First-principles data

r2SCAN predicts that tetragonal Ge2IrNi9 [P4/mmm] has an interband ε_2 at 3 eV of 13 and an interband ε_2 at 5 eV of 6.7.

r2SCAN gives Rb2Al2As2O7 [P-3m1] an in-plane electron effective mass m*_ab of 1.1 mₑ and an electron mass parallel to the c-axis of 0.92 mₑ.